DFT results

Formula, Symmetry, Case, Theory, Remark, Result
Ru4RhCoAl6, "P4mm, No. 99", -, DFT-PBE, -, calculated band gap 0.00 eV
Au2V3S6Te, P-62m, on the lattice of Ag2V3S6Te, DFT-r2SCAN, "doubtful: the average over energy may be far from the value at the Fermi level itself, and can even change the other way", density of states within about 0.4 eV of the Fermi level 0.443 states/eV per atom